{"formula": "Ti₃SnH", "sg": "P4/mmm, No. 123", "xc": "DFT-r2SCAN", "spin polarization ratio at the Fermi energy (absolute value) [%]": 0.0}
{"formula": "germanium disulfide (GeS₂)", "sg": "P4₂/nmc, No. 137", "xc": "DFT-r2SCAN", "crystallographic density D_x [g/cc]": 3.25, "energy above the lowest-energy combination of other phases [meV/atom]": 40, "cohesive energy of the solid [eV atom⁻¹]": 3.62, "observed": "GeS2 (phase not stated): density 2.94 g/cm³ (287 K), cohesive energy 3.63 eV per atom (heats of formation)"}
{"formula": "Ca4Au5Ge3", "sg": "Cm", "xc": "r²SCAN with spin-orbit coupling", "mean spin-splitting energy ⟨ΔE⟩ at E_F (r²SCAN) [meV]": 90}
{"formula": "HfTaHg₅Te", "sg": "P4/nmm, No. 129", "xc": "r²SCAN+rVV10", "crystallographic density D_x [g/cc]": 12.63, "cohesive energy of the solid [eV atom⁻¹]": 2.84, "density of states at the Fermi energy [per eV per atom]": 0.35}
{"formula": "Ba₃Au₂F₄", "sg": "Cmmm, No. 65", "xc": "r²SCAN+rVV10", "cell volume per atom [Å³/atom]": 22.6}
{"formula": "CeThOsIr", "sg": "Amm2, No. 38", "xc": "DFT-r2SCAN", "E_form [eV atom⁻¹]": -0.60}
{"formula": "LiBe₂BS₄", "sg": "Pmn2₁, No. 31", "xc": "r²SCAN, at 0 K, by one route", "spontaneous polarization P_s [μC cm⁻²]": 75.8}
{"formula": "Ga₆S₇", "sg": "P3m1, No. 156", "xc": "DFT-r2SCAN", "crystallographic density D_x [g/cc]": 3.74, "cohesive energy of the solid [eV atom⁻¹]": 3.66}